Calculated properties

Calculations on C2H14F4N2O2V (space group P-1) with r²SCAN+U+rVV10 yield an average partial charge on nitrogen by Bader partitioning of -1.16 e, an average partial charge on hydrogen by Bader partitioning of 0.34 e, an average partial charge on vanadium by Bader partitioning of 2.22 e, an average partial charge on carbon by Bader partitioning of 0.28 e, an average partial charge on oxygen by Bader partitioning of -1.08 e and an average partial charge on fluorine by Bader partitioning of -0.77 e.